Calculated properties

At the DFT (PBEsol) level, a N dopant on a C site (NC) (site 1 of 2) in 4H-SiC (P6$_3$mc, hexagonal) (-1.6% biaxial strain in the (0001) plane, 1/16 doping) shows a lattice constant a of 3.030 Å, a lattice constant c of 10.08 Å, a mean distance from the doped site to its 4 nearest neighbours of 1.900 Å and a change in volume per atom of -0.324 %.
At the DFT (r2SCAN) level, ordered W$_{0.75}$Mo$_{0.25}$Si$_2$ (Cmmm, orthorhombic) shows a lattice constant a of 4.541 Å, a lattice constant b of 7.807 Å, a lattice constant c of 9.085 Å, a density of 8.993 g/cm³, a mean distance to the nearest neighbour of 2.587 Å and a shortest distance between two atoms of 2.573 Å.
According to DFT (r2SCAN), a N dopant on a S site (NS) in Zr$_2$CS MAX phase (12.5% N-doped) has a lattice constant a of 3.412 Å, a lattice constant c of 12.04 Å, a mean distance from the doped site to its 6 nearest neighbours of 2.529 Å and a change in volume per atom of -2.189 %.
According to DFT (PBE), an Ag dopant on a Cu site (AgCu) in IrCuAl$_4$ (I422, tetragonal) (1 of 4 replaced) has a lattice constant a of 6.091 Å, a lattice constant c of 5.101 Å, a mean distance from the doped site to its 10 nearest neighbours of 2.682 Å and a change in volume per atom of 2.045 %.
According to DFT (r2SCAN), scheelite-type NaO$_4$I has a lattice constant a of 5.318 Å, a lattice constant c of 11.83 Å, a density of 4.246 g/cm³, a mean distance to the nearest neighbour of 1.901 Å and a shortest distance between two atoms of 1.779 Å. Measurements on it find a = 5.32, c = 11.93 Å (scheelite type) and a density of 4.17 g/cm³.
According to PBE+D3(BJ), a Te dopant on an I site (TeI) in LuOI (P4/nmm, tetragonal) (1 of 8 replaced) has a lattice constant a of 3.832 Å, a lattice constant c of 9.125 Å, a mean distance from the doped site to its 17 nearest neighbours of 3.755 Å and a change in volume per atom of -0.650 %.
At the DFT (PBEsol) level, CoFe3 (P4/mmm) shows a lattice constant a of 2.796 Å, a lattice constant c of 5.624 Å, a density of 8.551 g/cm³, a mean distance to the nearest neighbour of 2.424 Å and a shortest distance between two atoms of 2.422 Å.
According to DFT (PBEsol), a (100) film of CsHF2 (about 9 Å thick (on the ordered crystal's own axes)) has a lattice constant a of 6.107 Å, a lattice constant b of 7.705 Å and a height between the outermost atoms of 7.370 Å.
At the DFT (PBEsol) level, a N dopant on a C site (NC) (next to 3 In and 1 Nb) in InNbC$_2$ (P6$_3$mc, hexagonal) (1 of 16 replaced) shows a lattice constant a of 3.518 Å, a lattice constant c of 11.29 Å, a mean distance from the doped site to its 4 nearest neighbours of 2.146 Å and a change in volume per atom of -0.566 %.
According to DFT (PBE), NbO$_2$ (I4$_1$/a, tetragonal) has a lattice constant a of 9.714 Å, a lattice constant c of 6.041 Å, a density of 5.821 g/cm³, a mean distance to the nearest neighbour of 1.958 Å and a shortest distance between two atoms of 1.932 Å. Experiment gives NbO2 (tetragonal, I41/a) a density of 5.9 g/cm³ (theoretical density).
At the DFT (PBE) level, a Ge dopant on a Si site (GeSi) in HgZnSiS$_4$ (I$\bar{4}$, tetragonal) (1 of 8 replaced) shows a lattice constant a of 5.769 Å, a lattice constant c of 9.872 Å, a mean distance from the doped site to its 4 nearest neighbours of 2.245 Å and a change in volume per atom of 0.372 %.
According to DFT (PBEsol), ordered Nb$_{0.5}$Ta$_{0.5}$Si (Pmm2, orthorhombic) has a lattice constant a of 3.231 Å, a lattice constant b of 3.986 Å and a lattice constant c of 4.855 Å.